{"formula": "NaRuO2", "sg": "C2/m", "xc": "r2SCAN", "electric field gradient V_zz at Na [×10²¹ V/m²]": -0.76, "electric field gradient asymmetry η at the sodium nucleus": 0.30, "magnitude of C_Q(Na) [MHz]": 1.92, "highest Na NQR frequency [MHz]": 0.973, "electric field gradient V_zz at Ru [×10²¹ V/m²]": 8.73, "electric field gradient asymmetry η at the ruthenium nucleus": 0.56}
{"formula": "YKGe2O6", "sg": "C2/c", "xc": "r2SCAN", "hole mass along an axis tilted 12° from [10−1] [m_0]": 4.5, "hole effective mass along b [m_0]": 5.5, "hole mass along an axis tilted 22° from [101] [m_0]": 10}
{"formula": "AuAg2IrBa8", "sg": "P2/m", "xc": "r2SCAN", "single-crystal elastic constant C46 [GPa]": 2.4}
{"formula": "Pt3Nb12Ta", "sg": "Pmmm", "xc": "r2SCAN", "reflectivity at 450 nm [%]": 64, "reflectivity at 550 nm [%]": 66, "reflectivity at 633 nm [%]": 66, "reflectivity at 650 nm [%]": 66}
{"formula": "IrCa2N2", "sg": "I4/mmm", "xc": "r2SCAN", "mean Bader charge on calcium atoms [e]": 1.47, "mean Bader charge on iridium atoms [e]": 0.02, "mean Bader charge on nitrogen atoms [e]": -1.48}
{"formula": "Be13Y", "sg": "Fm-3c", "xc": "r2SCAN", "σ_abs/V for a small spherical nanoparticle in water at λ = 400–700 nm [μm²/μm³]": 15, "σ_abs/V for a small spherical nanoparticle in water at λ = 700–1350 nm [μm²/μm³]": 8.3}
{"formula": "ZnAgBa2", "sg": "R3m", "xc": "r2SCAN+rVV10", "Ba 5p PDOS per atom integrated over occupied states": 6.0, "centroid of the occupied Ba 5p PDOS (E_F = 0) [eV]": -14.45, "Ag 4d PDOS per atom integrated over occupied states": 9.9, "centroid of the occupied Ag 4d PDOS (E_F = 0) [eV]": -5.13, "Zn 3d PDOS per atom integrated over occupied states": 10, "centroid of the occupied Zn 3d PDOS (E_F = 0) [eV]": -7.43}
{"formula": "Au5BiS4", "sg": "P-1", "xc": "r2SCAN shifted to the HSE06 gap", "calculated onset energy in excess of the band gap E_g [eV]": 0.30, "absorption threshold for vertical transitions at α = 10 μm⁻¹ [eV]": 1.79, "direct absorption coefficient at 589 nm [per μm]": 17, "ideal PCE at 0.5 μm absorber thickness (direct transitions only) [%]": 16.4}
{"formula": "neodymium tantalate (NdTaO4)", "sg": "P2_1/c", "xc": "r2SCAN", "hole effective mass along b [m_0]": 2.9, "hole mass along an axis tilted 2° from [101] [m_0]": 3.4, "[10−1] hole mass [m_0]": 5.7}
{"formula": "Cr3Nb2B4", "sg": "P2_1/c", "xc": "r2SCAN", "single-crystal elastic constant C11 [GPa]": 559, "single-crystal elastic constant C12 [GPa]": 180, "single-crystal elastic constant C13 [GPa]": 153, "single-crystal elastic constant C22 [GPa]": 565, "single-crystal elastic constant C23 [GPa]": 145, "single-crystal elastic constant C33 [GPa]": 570}
{"formula": "IrNi2B", "sg": "Cmcm", "xc": "r2SCAN", "σ_abs/V for a small spherical nanoparticle in water at λ = 400–700 nm [μm²/μm³]": 17, "σ_abs/V for a small spherical nanoparticle in water at λ = 700–1350 nm [μm²/μm³]": 3.6}
{"formula": "BiCdSrK2Sb", "sg": "Pmc2_1", "xc": "r2SCAN+rVV10", "energy above hull (E_hull) [meV/atom]": 5, "E_coh [eV/atom]": 2.47, "mass density [g/cm³]": 4.96, "formation energy per atom including spin-orbit coupling [eV/atom]": -0.724}
{"formula": "CuTlRbBr6", "sg": "P1", "xc": "r2SCAN+U+rVV10", "Rb 4p PDOS per atom integrated over occupied states": 6.0, "normalized first moment of the occupied Rb 4p projected density of states about the VBM [eV]": -9.41, "Tl 6s PDOS per atom integrated over occupied states": 1.2, "normalized first moment of the occupied Tl 6s projected density of states about the VBM [eV]": -5.84, "Tl 6p PDOS per atom integrated over occupied states": 1.4, "Cu 3d PDOS per atom integrated over occupied states": 9.5}
{"formula": "MgPSe2S", "sg": "C2/m", "xc": "r2SCAN+rVV10", "average QTAIM atomic volume of Mg [Å^3]": 6.0, "average QTAIM atomic volume of P [Å^3]": 13.3, "average QTAIM atomic volume of Se [Å^3]": 32.9, "average QTAIM atomic volume of S [Å^3]": 29.6}
{"formula": "Al6Ag4Sr", "sg": "P-6m2", "xc": "r2SCAN", "average QTAIM atomic volume of Sr [Å^3]": 19.2, "average QTAIM atomic volume of Ag [Å^3]": 27.4, "average QTAIM atomic volume of Al [Å^3]": 13.0}
{"formula": "AlY3O", "sg": "Cmcm", "xc": "r2SCAN", "mean Bader charge on yttrium atoms [e]": 1.25, "mean Bader charge on aluminum atoms [e]": -2.18, "mean Bader charge on oxygen atoms [e]": -1.57}